- isolated slab with 3 metal-atom layers built from bulk antipolar Pbca ZrO2 in the (011) orientation, indices based on a 10.1 × 5.3 × 5.1 Å unit cell, bare surfaces: r2SCAN+rVV10 (remark: this method missed its lab check; the film left that phase as it relaxed, and what it became depends on the search) percentage change from bulk in the separation of cation layers 1 and 2 (labelled from the surface inwards, mean of upper and lower faces) -13.5 %